Calculated properties

Calculations on inverse perovskite Sr3GeO (Pnma, #62) (ε_[010] = +2.4%, uniaxial) with PET-OMat-S+D3(BJ) (machine-learned potential) yield a strain energy E_s of 3.245 meV/atom and a uniaxial stress (+ tensile, − compressive) of 1.701 GPa.
With r²SCAN, we obtain for Ag2Zn2AlGaSe6 (P1) (-4.5% uniaxial strain along [010]) an effective mass of electrons of 0.13 m0.